bare W(110) versus amorphous Si3N4 with 4.3 NH2 and 4.3 NH per nm², initial uptake of HfCl4 after the inhibitor thiophene (100 Pa; a layer with a one-molecule gap in each cell wherever it stays), precursor at 10 Pa by transition-state theory on rev-vdW-DF2//r2SCAN+rVV10 (no better than guessing on published processes) (remark: this method missed its lab check on sticking probabilities; first steps on ideal surfaces, not a film's selectivity; one patch of a glass that a learned potential made; the slab has a lower form; this approach missed its lab check on selectivity; uptake on Si3N4 may be too high; uptake on W(110) may be too high) → log10 of the uptake rate ratio of W(110) to Si3N4 at 150 °C 0.0, log10 of the uptake rate ratio of W(110) to Si3N4 at 250 °C 0.0